Calculated properties

r2SCAN+rVV10 gives Cd2GeAs4 [Pnma] a bulk modulus of 52 GPa. HSE06 hybrid DFT gives YBO3 [R-3c] a calculated least direct gap of 7.05 eV. r2SCAN meta-GGA gives monoclinic SrHgHfZrO₆ [Pc] a volume of 13.5 Å³ per atom. r2SCAN meta-GGA gives monoclinic Ti₂MoC₂(201̄) [C2/m] a surface energy of 1.82 J/m². r2SCAN+rVV10 predicts that rhombohedral CaSb₂Te₄ [R3̄m] has a density of 5.72 g/cm³, an energy above competing phases of 39 meV/atom and a cohesive energy of 3.15 eV/atom. r2SCAN+rVV10, from the Fermi surface predicts that trigonal LiHf₃S₆ [P3̄m1] has a mean plasma frequency of 2.74 eV. r2SCAN meta-GGA gives triclinic CdIn₇Ga₂ON₉ [P1] an energy of formation of -0.29 eV per atom. r2SCAN meta-GGA gives trigonal ScNb₂N₂H(011̄3) [P3̄m1] a surface energy of 2.35 J/m². HSE06 hybrid DFT predicts that witherite (BaCO₃) [Pnma] has a net moment of 0.00 μB per atom. r2SCAN with the gap of HSE06, with independent particles gives delafossite CuRhO₂ [R3̄m] a film's extinction coefficient k at 248 nm of 1.51 and a film's refractive index n at 248 nm of 2.93. r2SCAN+rVV10 predicts that CaSn4Se5 [R-3m] has a net moment of 0.00 μB per atom. r2SCAN meta-GGA gives trigonal SnGe₂Si₃ [P3̄m1] a net moment of 0.00 μB per atom. r2SCANh, of the electrons alone, at long wavelengths predicts that monoclinic Cs₂RbHf₃Ge₃SbO₁₆ [Cm] has a refractive index of 1.574 and a birefringence of 0.015. r2SCAN meta-GGA predicts that monoclinic AgTlSiP₂ [C2/m] has a calculated band gap of 0.00 eV. r2SCANh gives CsCu2VTe4 [Ama2] a volume of 32.2 Å³ per atom. r2SCAN meta-GGA gives tetragonal ZnGa₂GeN₄ [I4̄2m] (temperature: 300) a lattice thermal conductivity in its best direction at 300 K by the Boltzmann equation in r2SCAN of 91.82 W/(m K), a mean lattice thermal conductivity with one isotope of each element at 300 K by the Boltzmann equation in r2SCAN of 97.98 W/(m K), a share of the heat-carrying phonons' scattering that is by four-phonon collisions at 300 K by the Boltzmann equation in r2SCAN of 3.0 %, a free path beyond which half of the heat is carried at 300 K by the Boltzmann equation in r2SCAN of 352.9 nm, a lattice thermal conductivity along a at 300 K by the Boltzmann equation in r2SCAN of 86.88 W/(m K) and a lattice thermal conductivity along b at 300 K by the Boltzmann equation in r2SCAN of 86.88 W/(m K). r2SCAN meta-GGA predicts that triclinic KSbP₂S₆ [P1] has an electronic permittivity by r2SCAN of 4.76. r2SCAN meta-GGA gives hexagonal KBeSb [P6₃/mmc] a volume of 27.7 Å³ per atom. strained cells' stresses (r2SCAN+rVV10) predicts that Cu9Sc5Se12 [P31m] (temperature: 300, bands: hse06, carriers: electrons, doping: 19) has a longitudinal modulus, as AMSET was given it of 119 GPa. r2SCAN+rVV10 predicts that rhombohedral LiCu₃Bi₈Te₂ [R3̄m] has a density of 8.76 g/cm³, an energy above competing phases of 85 meV/atom, a cohesive energy of 2.91 eV/atom and a states at Fermi level of 0.073 per eV per atom. r2SCAN meta-GGA predicts that hexagonal Mg₂Nb₃AlB₁₂ [P6/mmm] has a volume of 9.2 Å³ per atom. HSE06 hybrid DFT predicts that irarsite (IrAsS) [P2₁3] has a volume of 16.1 Å³ per atom. Boltzmann equation in r2SCAN predicts that monoclinic PON [Cc] has a share of the lattice thermal conductivity that is tunnelling between modes at 300 K by the Boltzmann equation in r2SCAN of 17.00 %, a ratio of the best direction's lattice thermal conductivity to the worst's at 300 K by the Boltzmann equation in r2SCAN of 1.92, a lattice thermal conductivity in r2SCAN at 300 K in the worst direction of 2.40 W/(m K), a mean width of the phonons, as a share of their frequency, at 300 K by the Boltzmann equation in r2SCAN of 3.50 % and a mean lattice thermal conductivity at 300 K by the Boltzmann equation in r2SCAN of 3.64 W/(m K). HSE06 hybrid DFT gives TmBiO3 [R-3] an energy of formation of -2.38 eV per atom.